DFT results

Q: What does r2SCAN give for an In atom (bonded to 5 O; 3.86 Å from the defect) at interstitial H (charge -1; as H on metal; nearest metals Zn at 1.7 Å, In at 1.9 Å, Zn at 2.7 Å, In at 2.9 Å and Ga at 3.3 Å) in InGaZnO4 with an amorphous structure (remark: not checked against measurements; a learned potential made the glass; usually not the lowest form at this charge; includes a lasting rearrangement of the glass; without the cell's charged background, about 0.2 eV higher per unit of positive charge; with the core hole its sign may differ)?
A: The initial-state In 1s binding-energy shift (relative to its element's mean in the defect-free film) is 0.30 eV and the initial-state In 1s binding-energy shift (relative to the same atom without the defect) is -0.12 eV.